| Formula | Case | Method | Remark | Result |
|---|---|---|---|---|
| cobalt (0001) with 100% of its fcc hollows filled by adsorbed H | reaction MoCl5 → MoCl4* + Cl*, in-plane cell area 0.84 nm² | RPBE//r2SCAN+rVV10 | r2SCAN+rVV10 missed its lab check on barriers; the saddle may be that of another motion | ΔE‡ relative to the separated reactants 0.96 eV |
| bare Ru(0001) surface | reaction [C2H3O2]* + Ru(acac)3 → acac* + [C2H3O2]Ru(acac)2* (Ru(acac)3 = tris(acetylacetonato)ruthenium) at a full inhibitor layer of acetic acid (bound by AcOH → C2H3O2* + ½ H2; 7.6 per nm²), in-plane cell area 1.57 nm² | r2SCAN+rVV10 | not checked against measurements; a structure isn't fully relaxed; a surface atom is drawn up, over an unknown barrier; from a constrained structure, not a true saddle | ΔE‡ relative to the separated reactants 5.41 eV; barrier height measured from the adsorbed state 6.03 eV |
| bare W(110) surface | reaction [C6H5N]H* + Y(MeCp)3 → [C6H5N]Y(MeCp)2* + MeCpH (Y(MeCp)3 = tris(methylcyclopentadienyl)yttrium) at a full inhibitor layer of aniline (bound by aniline → C6H6N* + ½ H2; 2.7 per nm²), in-plane cell area 1.48 nm² | optB88-vdW//r2SCAN+rVV10 | not checked against measurements | ΔE‡ relative to the separated reactants 0.70 eV; barrier height measured from the adsorbed state 1.93 eV; ΔE$_{rxn}$ (separated reactants → adsorbed products) -0.17 eV; overall energy change of reaction from isolated reactants to isolated products 0.68 eV |
| bare Mo(110) surface | reaction [C4H11O3Si]H* + MoCl5 → [C4H11O3Si]MoCl4* + HCl at a full inhibitor layer of butyltrihydroxysilane (bound by Si(nBu)(OH)3 → SiC4H11O3* + ½ H2; 5.2 per nm²), in-plane cell area 1.54 nm² | rev-vdW-DF2//r2SCAN+rVV10 | not checked against measurements; an unconfirmed saddle; the reference layer relaxed to a lower form | ΔE‡ relative to the separated reactants 0.30 eV |